Simulation summary

Ca3PtBi2 (Pnma)
functional: r2SCAN+rVV10
volume: 29 Å³ per atom

tetragonal Y4NpN5 (I4/m, tetragonal)
functional: r2SCAN meta-GGA
volume: 15 Å³ per atom

orthorhombic Mn3Pt4Zn (Pmmm, orthorhombic)
functional: r2SCAN meta-GGA
volume: 15 Å³ per atom

BaSrMgWO6 (F-43m)
functional: r2SCAN meta-GGA
volume: 13 Å³ per atom

orthorhombic RbCdPuSe3 (Cmcm, orthorhombic)
functional: r2SCAN+rVV10
volume: 30 Å³ per atom

orthorhombic IrCuZn2 (Pmmn, orthorhombic)
functional: r2SCAN meta-GGA
volume: 13 Å³ per atom

hexagonal LaRu (P6_3/mmc, hexagonal)
functional: r2SCAN meta-GGA
volume: 25 Å³ per atom

tetragonal ordered Rb2Te0.5Se0.5 (P4/mmm, tetragonal)
functional: r2SCAN+rVV10
volume: 46 Å³ per atom